DFT results

1. D03 Ta3W(110) surface, 6.9 Å film: EAM (force field) surface energy 2.1 J/m²
2. monoclinic Ta10W(100) surface [#12], 11.7 Å film: r2SCAN surface energy 2.9 J/m²
3. orthorhombic CaIrInGa2Al(001) surface [#51], 14.2 Å film: PBEsol surface energy 1.1 J/m²
4. monoclinic Pt3Cu7(010) surface [#12], 7.5 Å film: HSE06 (remark: doubtful: it includes the strain energy of another functional's geometry) surface energy 1.6 J/m²
5. orthorhombic ordered Ta0.5Nb1.5C(100) surface [#31], 9.2 Å film: vdW-DF2 (remark: doubtful: it includes the strain energy of another functional's geometry) surface energy 2.7 J/m²
6. monoclinic Ti3Se4(110) surface [#12], 16.6 Å film: HSE06 (remark: doubtful: it includes the strain energy of another functional's geometry) surface energy 0.7 J/m²
7. orthorhombic YB(100) surface [#63], 8.8 Å film: PET-MAD-S 1.6 (machine-learned potential) surface energy 1.9 J/m²
8. tetragonal Ca6ZnGa(100) surface [#139], 13.1 Å film: LDA (remark: doubtful: it includes the strain energy of another functional's geometry) surface energy 0.6 J/m²
9. BaAl2S4 [P4/nbm], (100) surface, 15.3 Å film: SevenNet-l3i5+D3(BJ) (machine-learned potential) surface energy 0.3 J/m²
10. monoclinic Ti2Mo3Si4(100) surface [#14], 12.3 Å film: r2SCAN surface energy 1.9 J/m²
11. LaRhPF [P4/nmm], (100) surface, 7.8 Å film: rMS-RPBEl (remark: doubtful: it includes the strain energy of another functional's geometry) surface energy 0.9 J/m²
12. tetragonal Ba4LaO5(100) surface [#79], 8.5 Å film: PBEsol surface energy 0.5 J/m²
13. monoclinic Rh5Cu(110) surface [#12], 6.8 Å film: PBEsol surface energy 2.8 J/m²
14. hexagonal La3CoAl3Sn2(10-10) surface [#189], 6.4 Å film: MACE-MPA-0 (machine-learned potential) surface energy 0.8 J/m²
15. hexagonal TaAu5(10-10) surface [#189], 12.8 Å film: HSE06 (remark: doubtful: it includes the strain energy of another functional's geometry) surface energy 1.4 J/m²
16. tetragonal ZrTiCoPd(110) surface [#99], 6.3 Å film: EAM (force field) surface energy 1.7 J/m²